r2SCAN+rVV10 run on free-standing α-Al2O3(0001) slab (corundum, R-3c) with 7 cation layers, p(2×2), bare surfaces, 1 La_Al per 78 Å² cell in the first subsurface cation layer, hkl on a = 4.8, b = 4.8, c = 13.0 Å (remark: not checked against measurements) finished: mean effective coordination number (ECoN) of La = 3.0, average bond length around lanthanum = 2.152 Å, mean net atomic charge of La from Bader analysis = 2.11 e, mean bond-vector change far from the dopant atoms = 0.00 Å